Crystal  Space group  System  Theory  Remark  ⁴⁷Ti quadrupolar coupling constant [MHz]
anatase titanium dioxide  I41/amd, No. 141  Cu at the Ti position, charge +2, spin 5/2, about Cs symmetry, nucleus: Ti with 6 O at 1.83 to 2.32 Å, 3.33 Å from the atom with the most spin  r2SCAN on HSE06 geometries  not checked against measurements; a lower, rearranged state exists  40.1